Within HISS, an extra F atom at the dangling bond of a Si atom bound to three C atoms in the vicinity of the SiO2/4H-SiC(11-20) interface (0.8 Å into the 4H-SiC from interface 2) (remark: one site in one model; the site was built around H, so may be tight; a lower structure may be missing; not checked against measurements) is found to have an energy change on passivation with the atomic chemical potential set by F2 molecules and the Fermi level at the center of the 4H-SiC bandgap (negative if energy is released) of -5.23 eV and a passivation reaction energy (negative if exothermic) from HF, releasing 1/2 H2 (Fermi level at mid-gap of 4H-SiC) of -2.19 eV. Within r²SCAN, F-decorated O vacancy near the interface of amorphous SiO2 on amorphous InGaZnO4 (at a depth of 1.2 Å in amorphous InGaZnO4 from interface 2) (remark: one site in one model; includes a wider rearrangement of the stack; a lower structure may be missing; not checked against measurements) is found to have a ΔE_pass relative to F2 molecules, EF at mid-gap of a-InGaZnO4 (negative = exothermic) of -4.12 eV and a defect passivation energy using HF precursor, 1/2 H2 released, mid-gap Fermi level of amorphous InGaZnO4 (negative = energy released) of -1.30 eV. Within HSE06, a Si dangling bond (Si_3≡Si•) with added F near the HfO2/Si(001) interface (depth 0.7 Å in the Si, lower (001) face against HfO2, interface 2) (remark: one site in one model; the site was built around H, so may be tight; a lower structure may be missing; the passivant also bonds to other atoms; not checked against measurements) is found to have a passivation energy relative to F2 molecules (negative if exothermic) with the Fermi level at Si midgap of -4.74 eV and a passivation reaction energy ΔEr (products minus reactants, HF source, 1/2 H2 by-product, EF at mid-gap of Si) of -1.83 eV. an O vacancy with added 2 F near the interface of amorphous Al2O3 on amorphous In3GaZn2O8 (0.4 Å into the amorphous Al2O3 from interface 1) was studied in HSE06 (remark: one site in one model; a lower structure may be missing; not checked against measurements), where its ΔE_pass relative to F2 molecules, EF at mid-gap of a-In3GaZn2O8 (negative = exothermic) equals -4.05 eV and its energy change on passivating with 2 HF and liberating H2 (negative if exothermic), EF at mid-gap of amorphous In3GaZn2O8 equals 1.76 eV. Al on Ga's site with added F near the interface of amorphous Al2O3 on amorphous InGaZnO4 (2.2 Å into the amorphous InGaZnO4 from interface 1) was studied in HSE06 (remark: one site in one model; includes a wider rearrangement of the stack; an unsure charge correction; not checked against measurements), where its ΔE_pass relative to F2 molecules, EF at mid-gap of a-InGaZnO4 (negative = exothermic) equals -1.55 eV and its defect passivation energy using HF precursor, 1/2 H2 released, mid-gap Fermi level of amorphous InGaZnO4 (negative = energy released) equals 1.35 eV. a Si dangling bond (backed by two Si and one O) with added F near the interface of HfO2/SiO2 on Si(001) (depth 0.5 Å in the Si, lower (001) face against SiO2, interface 4) was studied in HISS (remark: one site in one model; the site was built around H, so may be tight; a lower structure may be missing; not checked against measurements), where its passivation energy relative to F2 molecules (negative if exothermic) with the Fermi level at Si midgap equals -5.70 eV and its passivation reaction energy ΔEr (products minus reactants, HF source, 1/2 H2 by-product, EF at mid-gap of Si) equals -2.66 eV. Within HISS, an O vacancy with added 2 F near the interface of amorphous Al2O3 on amorphous InGaZn4O7 (0.4 Å into the amorphous Al2O3 from interface 2) (remark: one site in one model; a nearby site is lower; a lower state of another sort isn't counted; includes a wider rearrangement of the stack; an unsure charge correction; a lower structure may be missing; not checked against measurements) is found to have a ΔE_pass relative to F2 molecules, EF at mid-gap of a-InGaZn4O7 (negative = exothermic) of -5.58 eV and an energy change on passivating with 2 HF and liberating H2 (negative if exothermic), EF at mid-gap of amorphous InGaZn4O7 of 0.50 eV. Within HSE06, an O vacancy with added F near the interface of amorphous HfO2 on amorphous In2O3 (2.4 Å into the amorphous In2O3 from interface 1) (remark: one site in one model; a lower structure may be missing; not checked against measurements) is found to have a ΔE_pass relative to F2 molecules, EF at mid-gap of a-In2O3 (negative = exothermic) of -2.64 eV and a defect passivation energy using HF precursor, 1/2 H2 released, mid-gap Fermi level of amorphous In2O3 (negative = energy released) of 0.27 eV. Within HISS, O vacancy with 2 added F atoms near the amorphous HfO2/amorphous InGa3Zn2O8 interface (at a depth of 0.7 Å in amorphous InGa3Zn2O8 from interface 1) (remark: one site in one model; a nearby site is lower; a lower state of another sort isn't counted; a lower structure may be missing; not checked against measurements) is found to have a ΔE_pass relative to F2 molecules, EF at mid-gap of a-InGa3Zn2O8 (negative = exothermic) of -4.53 eV and an energy change on passivating with 2 HF and liberating H2 (negative if exothermic), EF at mid-gap of amorphous InGa3Zn2O8 of 1.55 eV. Within HSE06, an O vacancy with added 2 F near the interface of Al2O3 on Al0.25Ga0.75N(0001) (Al2O3/Al0.25Ga0.75N interface #2 (N-polar, (000-1)), 1.1 Å on the amorphous Al2O3 side) (remark: one site in one model; the defect moves or rebonds away from this site; not checked against measurements) is found to have a reaction energy ΔE of passivation by atom exchange with F2 molecules, for a Fermi level in the middle of the Al0.25Ga0.75N band gap (ΔE < 0 if exothermic) of -8.77 eV and a passivation reaction energy (negative if exothermic) from 2 HF, releasing H2 (Fermi level at mid-gap of Al0.25Ga0.75N) of -2.96 eV. Within HISS, F-decorated O vacancy near the interface of amorphous HfO2 on amorphous In3GaZn2O8 (at a depth of 0.8 Å in amorphous HfO2 from interface 1) (remark: one site in one model; the defect moves or rebonds away from this site; a lower structure may be missing; not checked against measurements) is found to have a ΔE_pass relative to F2 molecules, EF at mid-gap of a-In3GaZn2O8 (negative = exothermic) of -2.88 eV and a defect passivation energy using HF precursor, 1/2 H2 released, mid-gap Fermi level of amorphous In3GaZn2O8 (negative = energy released) of 0.16 eV. a Si dangling bond (backed by three O) with added F near the interface of SiO2 on Si(110) (at a depth of 4.3 Å in amorphous SiO2 from interface 2) was studied in HSE06 (remark: one site in one model; the site was built around H, so may be tight; a lower structure may be missing; not checked against measurements), where its passivation energy relative to F2 molecules (negative if exothermic) with the Fermi level at Si midgap equals -5.85 eV and its passivation reaction energy ΔEr (products minus reactants, HF source, 1/2 H2 by-product, EF at mid-gap of Si) equals -2.94 eV. Within HISS, an O vacancy with added F near the interface of amorphous HfO2 on amorphous InGaZnO4 (2.4 Å into the amorphous InGaZnO4 from interface 1) (remark: one site in one model; includes a wider rearrangement of the stack; a lower structure may be missing; not checked against measurements) is found to have a ΔE_pass relative to F2 molecules, EF at mid-gap of a-InGaZnO4 (negative = exothermic) of -2.34 eV and a defect passivation energy using HF precursor, 1/2 H2 released, mid-gap Fermi level of amorphous InGaZnO4 (negative = energy released) of 0.70 eV. Within HISS, a Si dangling bond (backed by three Si, a centre of the Pb family) with added F near the interface of SiO2 on Si0.75Ge0.25(110) strained to the silicon lattice (in the Si0.75Ge0.25, 1.0 Å away from interface 1) (remark: one site in one model; the site was built around H, so may be tight; a lower structure may be missing; not checked against measurements) is found to have a reaction energy ΔE of passivation by atom exchange with F2 molecules, for a Fermi level in the middle of the Si0.75Ge0.25 band gap (ΔE < 0 if exothermic) of -5.07 eV and a passivation reaction energy (negative if exothermic) from HF, releasing 1/2 H2 (Fermi level at mid-gap of Si0.75Ge0.25) of -2.03 eV. the arsenic dangling bond (backed by two gallium atoms and one indium atom) with added fluorine near the interface of In0.5Ga0.5As(110) with Al2O3 (0.6 Å beneath interface 1 in In0.5Ga0.5As, upper (110) In0.5Ga0.5As–Al2O3 interface) was studied in HISS (remark: one site in one model; the defect moves or rebonds away from this site; the site was built around H, so may be tight; a lower structure may be missing; the passivant doesn't stay bonded at the defect; not checked against measurements), where its reaction energy ΔE of passivation by atom exchange with F2 molecules, for a Fermi level in the middle of the In0.5Ga0.5As band gap (ΔE < 0 if exothermic) equals -4.26 eV and its passivation reaction energy (negative if exothermic) from HF, releasing 1/2 H2 (Fermi level at mid-gap of In0.5Ga0.5As) equals -1.22 eV. an N vacancy with added 2 F near the interface of Al2O3 on GaN(0001) (1.5 Å into the GaN from its (0001) gallium-face interface with Al2O3 (interface 1)) was studied in HSE06 (remark: one site in one model; the defect moves or rebonds away from this site; includes a wider rearrangement of the stack; not checked against measurements), where its reaction energy ΔE of passivation by atom exchange with F2 molecules, for a Fermi level in the middle of the GaN band gap (ΔE < 0 if exothermic) equals -6.70 eV and its passivation reaction energy (negative if exothermic) from 2 HF, releasing H2 (Fermi level at mid-gap of GaN) equals -0.89 eV. Within HSE06, an N dangling bond (backed by two Si) with added F near the interface of Si3N4 on Si(001) (0.6 Å into the amorphous Si3N4 from interface 2) (remark: one site in one model; the site was built around H, so may be tight; a lower structure may be missing; not checked against measurements) is found to have a passivation energy relative to F2 molecules (negative if exothermic) with the Fermi level at Si midgap of 0.48 eV and a passivation reaction energy ΔEr (products minus reactants, HF source, 1/2 H2 by-product, EF at mid-gap of Si) of 3.38 eV.